Simulation summary

LiGaSi2As4 (space group I-4, No. 82) was studied in r²SCAN, where its shear modulus μ equals 39 GPa and its modulus of elasticity equals 97 GPa.

Within r²SCAN, the tantalum cobalt germanide TaCo4Ge4 (space group P63mc, No. 186) is found to have a mass density of 9.21 g/cm^3, an energy relative to the most stable decomposition products of 126 meV per atom, a cohesive energy E_c of 4.81 eV per atom and an electronic DOS g(E_F) of 0.19 per eV per atom.

In experiments on SrO2 (tetragonal, I4/mmm), the density is 4.71 g/cm³ (X-ray density). strontium dioxide (SrO2) (space group C2, No. 5) was studied in r²SCAN, where its mass density equals 4.31 g/cm^3 and its cohesive energy E_c equals 4.36 eV per atom.

La4SbO4I(001) surface (space group P-1, No. 2) was studied in r2SCAN+D4 (remark: may be polar), where its surface formation energy equals 1.25 J/m².

Within HSEsol, the copper iron gallium sulfide Cu2FeGaS4 (space group I-42m, No. 121) is found to have a net spin moment of 0.00 μB per atom.

Within r²SCAN, TcRu3 (space group P-6m2) is found to have an α²F-weighted log-average phonon energy from r2SCAN of 22.9 meV, a λ_L (clean limit, r2SCAN) of 30 nm, a coherence length ξ of the defect-free superconductor calculated with the r2SCAN functional of 185 nm, a superconducting gap variation over the Fermi surface (r2SCAN) of 46 % and a λ⟨ω²⟩ (r2SCAN) of 321 meV².

the barium tin oxide Ba2SnO3 (space group P21/c, No. 14) was studied in r²SCAN, where its mass density equals 5.52 g/cm^3, its energy relative to the most stable decomposition products equals 47 meV per atom and its cohesive energy E_c equals 5.05 eV per atom.

Within r²SCAN, the (0001) surface of aluminum tungsten nitride Al2W3N6 (space group P63/mcm, No. 193) (remark: may be polar) is found to have a surface formation energy of 3.57 J/m².

Within r²SCAN, Zn3BN3 (space group P31c, No. 159) is found to have a net spin moment of 0.00 μB per atom.

Within r2SCAN+rVV10, the aluminum titanium sulfide AlTiS3 (space group R32, No. 155) is found to have a formation energy per atom of -1.36 eV per atom.

Within r2SCAN+U, YNiO(BO3) (space group Pnma, No. 62) is found to have a mass density of 4.65 g/cm^3 and an energy relative to the most stable decomposition products of 114 meV per atom.

Within r²SCAN, the (110) surface of MnFeCo2Al3 (space group I4mm) is found to have a surface formation energy of 2.22 J/m².